DFT results

ωB97X-D3(BJ) gives gaseous PtO(OH)2⁻ (doublet, anion of: dihydroxooxoplatinum) a lowest net Hirshfeld spin on a coordinated OH group of 0.02 and a highest Hirshfeld fragment spin population among the hydroxido ligands of 0.03.

harmonic transition-state theory on optB88-vdW//rev-vdW-DF2 gives the surface reaction H2O(ads) + O(ads) → 2 OH(ads) on Si-terminated NbSi2(10-12) (remark: the same calculation in rev-vdW-DF2 missed its lab check on barriers; the surface itself rearranges) a common logarithm of the rate constant of the forward reaction in s⁻¹ per site, at 200 °C and unit coverages of 10.0, a common logarithm of the rate constant of the forward reaction in s⁻¹ per site, at 300 °C and unit coverages of 10.2 and a common logarithm of the rate constant of the forward reaction in s⁻¹ per site, at 400 °C and unit coverages of 10.3.

harmonic transition-state theory on RPBE//rev-vdW-DF2 predicts that the reaction SiF2(CH3)2* → SiF(CH3)2* + F* on W(110) (remark: DFT didn't follow the whole path) has a log10 of the backward rate constant in site⁻¹ s⁻¹ at 300 °C and unit coverages of 7.1 and a base-10 logarithm of the reactive sticking coefficient at 300 °C of -11.4.

LAK on r2SCAN geometries predicts that an O atom (bonded to 2 In and 3 Zn; to 2 In and 2 Zn without the defect; 2.48 Å from the defect) at an O vacancy holding one H (charge +1; as H on metal; the missing O was bonded to 1 In, 1 Ga and 2 Zn; nearest metals Zn at 1.7 Å, Zn at 1.8 Å, Ga at 2.1 Å, In at 3.0 Å and Zn at 3.2 Å) in amorphous InGaZnO4 (cooled at 3 K/ps) (remark: such values missed their lab check; a learned potential made the glass; includes a lasting rearrangement of the glass) has a nuclear quadrupole coupling constant C_Q of ¹⁷O of 1.70 MHz.

ωB97M-V//ωB97X-D3(BJ) predicts that the encounter complex for gas-phase conversion of MoO2F2 and AlI3 into MoO2FI and AlFI2 by ligand exchange (singlet state) (remark: not checked against measurements) has an enthalpy at 298 K with respect to the infinitely separated reactants of -93.1 kJ mol⁻¹.

RPBE//rev-vdW-DF2 gives the dissociation of adsorbed CH3CH into adsorbed CH3 and adsorbed CH on the Ru/Si-terminated (110) surface of CsCl-type RuSi (remark: not checked against measurements) a reaction energy for separately adsorbed reactants and products of 0.39 eV.

ωB97X-D3(BJ) predicts that the TS of the protolysis NbBr5(g) + N2H4(g) → Nb(NH2NH)Br4(g) + HBr(g) (singlet pathway, elementary step 2 of 2) has a d(H–Br) for the bond formed by the reaction of 1.66 Å and a Mayer bond order of the H–Br bond formed in the reaction of 0.65.

r2SCAN on r2SCAN+rVV10 geometries predicts that the reaction Si-CH3 + H2O → Si-OH + CH4 of one molecule with one Si-CH3 bond in organosilicate glass (SiCOH) with one methyl group to each Si (modelled as Si22C22O33H66) (at one 1.85 Å bond picked for a low transition state, with the attacked Si bonded to 2 O and 2 C, and the leaving C to 3 H and 1 Si at angles of 111°, 111° and 113° to the bond) (remark: barely checked against measurements; the glass is a bond-switching model; probably about 0.2 eV too low, to judge by coupled cluster on molecules) has a transition state energy ETS (referenced to the free gas and pristine glass) of 1.77 eV and an E_act with respect to the molecule's most favorable state next to the bond of 2.09 eV.

RPBE-D3//r2SCAN+rVV10 gives atomic H adsorbed on fluorinated wurtzite ZnO(10-10), with 11.9 F per nm² (0.75 adsorbates per nm²) (remark: not checked against measurements; a self-trapped state could be lower; the gap nearly closes, so it's sensitive to the cell and method; the surface is metastable, as it has a lower form; a bond of the surface opens) an adsorption energy (negative if bound) of -2.74 eV and an E(adsorbate/surface) − E(surface) − ½E(H2) of -0.46 eV.

RPBE on rescaled rev-vdW-DF2 geometries gives subsurface interstitial H under the Al-terminated γ-TiAl(110) surface (indices of the four-atom cell, 1.5 H atoms/nm², most stable site up to 2.15 Å deep) (remark: the same calculation in rev-vdW-DF2 missed its lab check on pure metals) an energy change per hydrogen atom absorbed from H2 gas (negative if energy is released) of 0.14 eV and a relative energy (on-surface hydrogen taken as zero) of 0.51 eV.

RPBE on r2SCAN+rVV10 geometries predicts that a short-circuited metal-insulator-metal stack (metal: Pt(111), insulator: wurtzite Al0.67Sc0.33N(0001)) (8 cation planes thick, ordered alloy with zigzag chains of the rarer cation, fcc Pt strained to fit the film, abrupt single-domain model, with 2/3 N added for each outermost cation at its top interface, polarized toward the top interface) (remark: not checked against measurements) has a normal component of the electric field within the film (negative if directed against the polarisation) of 2.1 MV/cm.

B2GP-PLYP-D3(BJ)//ωB97X-D3(BJ) gives the gas-phase ion-pair formation e⁻ + GaH2(NH3) → GaH2⁻ + NH3⁺ + e⁻ (remark: not checked against measurements) a thermochemical reaction threshold ΔE(0 K) of 9.67 eV.

HSE06-D3(BJ) on r2SCAN+rVV10 geometries gives a bilayer of H-WSTe (Te-W-S from the bottom) on MoSe2 sliding from AbA BaB to AbA CbC stacking (stacking written from the bottom layer up, anion sites capitalized, lattice mismatch fully accommodated by strain) (remark: not checked against measurements) a change in the electrostatic potential step (top vacuum minus bottom vacuum) of 12.7 mV and a 2D ferroelectric polarization (half the magnitude of the out-of-plane dipole change per area on switching) of 0.056 pC/m.

vdW-DF2 predicts that WCl6 adsorbed on bare CoSi2(111), ending in a Si-Co-Si trilayer (coverage 0.91 per nm², reacted: split into WCl5 (on Co and Si) and Cl (on Si), 1 W-Cl bond opened) (remark: not checked against measurements; other products may be lower) has an adsorption energy of the reacted state relative to the gas-phase molecule (negative if exothermic) of -1.56 eV.

B3LYP-D4/C-PCM with 12 explicit outer waters gives water-solvated H2O2 (singlet, protonated at O ×2; ligand, in any protonation state: peroxide) a mean number of hydrogen bonds accepted from the solute by outer-shell water molecules of 2 and an average number of hydrogen bonds accepted from outer-sphere water molecules of 3.

optB88-vdW//r2SCAN+rVV10 predicts that bis(ethylcyclopentadienyl)ruthenium adsorbed on a full inhibitor layer of butanethiol (bound by BuSH → C4H9S* + ½ H2; 5.9 per nm²) on clean molybdenum (110) surface (in-plane cell area 1.54 nm²) (remark: not checked against measurements) has a molecular ΔE_ads (negative for binding) of -0.66 eV.

DFT-PBEsol gives the (010) 180° domain wall in orthorhombic Pca21 ZrO2 (with the tetragonal pattern kept and the polar layers shifted by half a cell) (remark: not checked against measurements) a γDW of 264.5 mJ/m², a barrier for the whole wall to move one step, with oxygen staying in its cation tetrahedron of 51.6 mJ/m² and a change in polarization across the wall, with oxygen staying in its cation tetrahedron of 108.8 μC/cm².

RPBE predicts that Rh-substituting Mo at the [001] symmetric tilt Σ5 (310) grain boundary in CsCl-type RhAl (one solute per 0.84 nm² of boundary area) (remark: not checked against measurements) has an E_seg at the most stable segregation site, relative to a substitutional site in bulk RhAl (negative if bound) of -0.45 eV.

DD-PBE0 gives a-In-Ga-Zn-O (In:Ga:Zn = 3:2:1) containing an H_i defect (structure 6, 174 atoms per cell, EF = EC, μ = ½E(H2)) (remark: a learned potential made the glass; the activation energy is too high, to judge by measurements) an E_f + Em (lowest formation energy, long-range migration barrier), q = +1 of 0.53 eV.

r2SCAN+rVV10 predicts that monoclinic (P21/c) ZrO2 with Sc on 12.5% of the cation sites and F on 6.25% of the anion sites (stress-free, one quasi-random Zr28Sc4O60F4 cell) has an ECN of Sc of 6.7, a mean interatomic distance from Sc to its bonded neighbors of 2.146 Å, an ECN of Zr of 6.7, a mean interatomic distance from Zr to its bonded neighbors of 2.138 Å, an ECN of O of 3.5 and a mean interatomic distance from O to its bonded neighbors of 2.137 Å.

transition-state theory on r2SCAN+rVV10 (no better than guessing on published processes) gives the initial uptake of MoCl5 after the inhibitor aniline (100 Pa; a layer with a one-molecule gap in each cell wherever it stays) on bare Ru(0001) versus amorphous SiO2 with 4.1 OH per nm² (precursor at 10 Pa) (remark: this method missed its lab check on sticking probabilities; first steps on ideal surfaces, not a film's selectivity; one patch of a glass that a learned potential made; the slab has a lower form; this approach missed its lab check on selectivity; uptake on Ru(0001) may be too high; uptake on SiO2 may be too low) a base-10 logarithm of the uptake rate on Ru(0001) relative to SiO2 at 250 °C of 1.0, a base-10 logarithm of the uptake rate on Ru(0001) relative to SiO2 at 400 °C of 1.8 and a base-10 logarithm of the uptake rate on Ru(0001) relative to SiO2 at 550 °C of 2.2.

rev-vdW-DF2 gives the reaction CH* → C* + H* on Ni/Si-terminated NiSi(111) precovered with 7.8 Si per nm² (1.16 nm² cell) (remark: this method missed its lab check on clean surfaces' barriers; the surface itself rearranges) an Ea from the adsorbed reactant of 2.07 eV and a reverse barrier referenced to the products adsorbed separately of 1.55 eV.

B3LYP-D4/C-PCM predicts that the initial intermediate in aqueous-phase Si–O bond breaking by NH3 in the Si(OSiH3)(OH)2–OSiH3 cluster model of SiO2 (3 further explicit waters, etchant at 1 mol/L, associative path; at this point: adduct) has an internuclear distance of the scissile Si–O bond to the leaving group of 1.730 Å, a new Si–N bond length of 2.009 Å and an angle between the newly bound group and the leaving group at the reaction center of 176 deg.

r2SCAN+rVV10 predicts that the reaction O-H* + HBpin → O-B(pin)* + H2 (HBpin = pinacolborane) on a-SiO2 with a surface OH coverage of 4.1 per nm² (in-plane cell area 1.45 nm²) (remark: this method missed its lab check on barriers; one patch of a glass that a learned potential made; the slab has a lower form) has an Ea from the adsorbed state of 1.24 eV and an ETS relative to the separated reactants of 0.23 eV.